Calculated properties

Task: estimate the PET-MAD-S 1.6 (machine-learned potential) result for monoclinic Hf1 O4 W1 [Pc, no. 7] (biaxial ε_∥ = +0.8%, (010) plane).
Answer: cell volume per atom 11.0 Å3/atom

Task: estimate the GGA-PBEsol result for wurtzite beryllium sulfide.
Answer: ε_s 7.2